| formula | space group | functional | density [g/cm3] | mean nearest-neighbour distance [Å] | unit cell dimension a [Å] | lattice constant b [Å] | unit cell dimension c [Å] | average of the 5 shortest interatomic distances from the Na site [Å] |
|---|---|---|---|---|---|---|---|---|
| Na₄Br₂IClF₄ | #38 | DFT (r2SCAN) | 3.326 | 2.297 | 4.693 | 4.678 | 22.30 | 2.332 |